Computed values

| crystal | case | theory | remark | O 1s XPS binding energy shift vs. the mean over O atoms in the defect-free film [eV] |
|---|---|---|---|---|
| amorphous InGaZnO4 of low density (5.53 g/cm³) | O atom (neighbours Zn at 1.96 Å (which has 4 O), In at 2.08 Å (4 O), In at 2.13 Å (5 O), In at 2.46 Å (5 O); 2.51 Å from the defect) at an O vacancy (charge +2; the missing O was bonded to 1 In, 1 Ga and 1 Zn; nearest metals Ga at 2.0 Å, Zn at 2.1 Å, In at 2.3 Å, Ga at 2.6 Å and Ga at 3.3 Å) | HSE06 ΔSCF on r2SCAN geometries | not checked against measurements; a learned potential made the glass; includes a lasting rearrangement of the glass; without the cell's charged background, about 0.2 eV higher per unit of positive charge | 0.60 |